Simulation summary

- Sn diffusion along the Σ5 (210)[001] symmetric tilt grain boundary in fcc Rh: RPBE (remark: the same calculation in r2SCAN missed its lab check) Q = E_f + E_m along [001] (E_f = 0 if no defect must form) 1.83 eV, Q = E_f + E_m along [1-20] (E_f = 0 if no defect must form) 2.29 eV, activation energy in the easiest direction minus the bulk value -1.33 eV, Q_gb − Q_v + E_seg (minimum over directions, E_seg < 0 for segregation) -1.92 eV